Calculated properties

LDA predicts that the La₃Pt₂Si₄(1 1 0) surface (space group C2/m) (film thickness 7.8 Å) has an electron work function of 3.71 eV.
SG4 gives MgSc2Ir (space group Fm-3m) a density of electronic states g(E) within roughly 0.4 eV on either side of the Fermi level of 0.666 states/eV per atom.
r²SCAN gives substitutional Hf on the Bi site in BiF₆Rh (space group R3̄) (substitution level 1/4) a net μ_spin per cell of 1 μ_B and a maximum local spin moment of 0.264 μ_B.
Hartree-Fock predicts that Ag₂AsCs₂PRb₂ (space group Pm) has a computed VBM–CBM gap of 6.77 eV.
r²SCAN gives substitutional Ta on the Sc site in CSc₂ (space group P3̄m1) (substitution level 1/18) a substitution energy of 0.30 eV.
PET-OMat-S (machine-learned potential) gives substitutional Si on the C site in AlC₂Nb₄Sn (space group P6̄m2) (substitution level 1/8) a substitution energy of 2.44 eV.
TM gives the Al₂Ga₂Yb(1 0 0) surface (space group I4/mmm) (film thickness 4.1 Å) (remark: doubtful: the cell isn't fully relaxed) an electron work function of 4.18 eV.
r2SCAN+D3(BJ) predicts that neutral antisite Te on the Sn sublattice (site 2 of 2) in PtS₃SnTe (space group Cm) (supercell of 24 atoms) has a density of electronic states g(E) within roughly 0.4 eV on either side of the Fermi level of 0.123 states/eV per atom.
HISS predicts that the BaO₆V₂(0 1 0) surface (space group C2/m) (film thickness 5.6 Å) has an ionisation energy of 8.87 eV.
AM05+U predicts that Sr substituting for V in scheelite-type LuVO4 (space group I41/a) (1 in 8) has a net μ_spin per cell of 2.998 μ_B and a maximum local spin moment of 0.388 μ_B.
HSE06 predicts that Mo substituting for Bi in BaLaNiBiO6 (space group Cm) (1 in 4) (remark: doubtful: the moment doesn't fit the electron count, so bands are partly filled on this k-mesh) has a computed largest energy gap near the Fermi level of 0.619 eV, a computed HOMO-LUMO gap of 0.000 eV, a net μ_spin per cell of 7.25 μ_B and a maximum local spin moment of 1.712 μ_B.
TPSSh gives Rh substituting for Si in 2H-SiC (space group P63mc) (1 in 36) (remark: doubtful) a computed largest energy gap near the Fermi level of 1.444 eV, a net μ_spin per cell of 0.500 μ_B and a maximum local spin moment of 0.226 μ_B. In experiments on undoped SiC (2H, P63mc), the band gap is 3.2 eV.